Calculated properties

Within r2SCAN, TiN on 2.75 nm HfO2 and 0.4 nm SiO2, cap plane with 2 Al, oxygen plane with 3 vacant, contact plane with 4 vacant is found to have a V_th of 0.510 V, a log₁₀ of the gate dielectric leakage of -7.72 A/cm², a channel sheet carrier density of 2.94 10¹²/cm² and an effective WF of 4.71 eV.